K2CdZnAs2 (P-6m2) by rVV10 → volume 29.2 Å³/atom